DFT results

PET-MAD-S 1.6 (machine-learned potential) run on hexagonal Ti6PtTe2 (P-62m), (10-10) facet, film thickness 6.2 Å finished: surface energy = 1.28 J/m²
GGA-PBEsol run on hexagonal Hf2NiAsP (P6_3/mmc), (10-10) facet, film thickness 9.8 Å finished: surface energy = 2.07 J/m²
GAM run on PrIrGe (Pnma), (010) surface, 4.4 Å film (remark: doubtful: it includes the strain energy of another functional's geometry) finished: surface energy = 0.68 J/m²
vdW-DF-C09 run on Mg3Sc3CuGe2 (P-62m), (10-10) surface, 6.0 Å film (remark: doubtful: it includes the strain energy of another functional's geometry) finished: surface energy = 1.59 J/m²
GGA-PBEsol run on cubic YPo (Fm-3m), (001) facet, film thickness 9.4 Å finished: surface energy = 0.37 J/m²
PET-OMAD-S (machine-learned potential) run on monoclinic ordered Cd0.2Zn0.8Se0.4Te0.6 (Cm), (010) facet, film thickness 8.5 Å finished: surface energy = 0.31 J/m²
mBEEF run on LaPdCuSn2 (P21/m), (100) surface, 9.1 Å film (remark: doubtful: it includes the strain energy of another functional's geometry) finished: surface energy = 1.01 J/m²
mBEEF run on rhombohedral Sc4Ir3 (R-3m), (0001) facet, film thickness 7.3 Å (remark: doubtful: it includes the strain energy of another functional's geometry) finished: surface energy = 1.10 J/m²
MACE-MPA-0 (machine-learned potential) run on hexagonal DyCuSi (P6_3/mmc), (11-20) facet, film thickness 4.1 Å finished: surface energy = 1.46 J/m²
N12 run on ZrAuGa (Pnma), (010) surface, 8.0 Å film (remark: doubtful: it includes the strain energy of another functional's geometry) finished: surface energy = 2.01 J/m²
r²SCAN run on trigonal Cs2PbCl6 (P-3m1), (10-10) facet, film thickness 12.6 Å finished: surface energy = 0.12 J/m²
LDA+U run on alpha-AgVO3, (001) facet, film thickness 10.6 Å (remark: doubtful: it includes the strain energy of another functional's geometry) finished: surface energy = 0.65 J/m²
LDA run on orthorhombic WSnS3Se (Imm2), (110) facet, film thickness 15.3 Å (remark: doubtful: it includes the strain energy of another functional's geometry) finished: surface energy = 0.41 J/m²
LDA run on hexagonal SrPtIn (P-62m), (10-10) facet, film thickness 13.1 Å (remark: doubtful: it includes the strain energy of another functional's geometry) finished: surface energy = 1.08 J/m²
r²SCAN run on Li2SiO3 (Cmc21), (110) surface, 14.0 Å film finished: surface energy = 1.09 J/m²
GGA-PBEsol run on monoclinic Cs2SrZn2Se4 (C2/m), (010) facet, film thickness 4.2 Å finished: surface energy = 0.39 J/m²
GGA-PBEsol run on tetragonal MoIr (P4/mmm), (110) facet, film thickness 5.8 Å finished: surface energy = 3.59 J/m²
PET-OMat-S (machine-learned potential) run on trigonal MgPb2S2Se (P3m1), (11-20) facet, film thickness 8.1 Å finished: surface energy = 0.24 J/m²
optB86b-vdW run on TiMo4 (R-3m), (0001) surface, 9.1 Å film (remark: doubtful: it includes the strain energy of another functional's geometry) finished: surface energy = 3.11 J/m²
MACE-MPA-0 (machine-learned potential) run on trigonal Pb3SSe2 (P-3m1), (11-20) facet, film thickness 4.3 Å finished: surface energy = 0.17 J/m²
r2SCAN+SOC run on rhombohedral Cs2K2HgSb2 (R-3m), (11-20) facet, film thickness 12.2 Å (remark: doubtful: it includes the strain energy of another functional's geometry) finished: surface energy = 0.21 J/m²
GGA-PBEsol run on monoclinic MgZr2 (C2/m), (10-11) facet, film thickness 5.5 Å finished: surface energy = 1.36 J/m²
MACE-MPA-0 (machine-learned potential) run on orthorhombic InTaO4 (Cmmm), (100) facet, film thickness 6.8 Å finished: surface energy = 1.48 J/m²
PET-OMat-S (machine-learned potential) run on rhombohedral PtAu3 (R-3m), (11-20) facet, film thickness 8.5 Å finished: surface energy = 1.13 J/m²
HISS run on rhombohedral Tl2MnSnCl6 (R-3), (10-10) facet, film thickness 8.6 Å (remark: not the ground state; doubtful: it includes the strain energy of another functional's geometry) finished: surface energy = 0.08 J/m²
r²SCAN run on tetragonal CaCu2Al2 (I4/mmm), (100) facet, film thickness 6.2 Å finished: surface energy = 1.19 J/m²
r2SCAN+D3(BJ) run on L12 VRh3, (311) facet, film thickness 5.7 Å (remark: doubtful: it includes the strain energy of another functional's geometry) finished: surface energy = 3.32 J/m²
GGA-PBEsol run on Eu2RuH6 (Fm-3m), (110) surface, 7.8 Å film finished: surface energy = 0.83 J/m²
HISS run on Ti4Mo (P21/m), (100) surface, 8.9 Å film (remark: doubtful: it includes the strain energy of another functional's geometry) finished: surface energy = 2.38 J/m²
SevenNet-0 (machine-learned potential) run on tetragonal AgZn2GaO4 (I-42m), (100) facet, film thickness 12.0 Å finished: surface energy = 1.02 J/m²
r2SCAN+SOC run on L10 NbIr, (101) facet, film thickness 6.9 Å (remark: doubtful: it includes the strain energy of another functional's geometry) finished: surface energy = 2.53 J/m²
PET-MAD-S 1.6 (machine-learned potential) run on tetragonal Mg6CuZn (I4/mmm), (100) facet, film thickness 4.4 Å finished: surface energy = 0.83 J/m²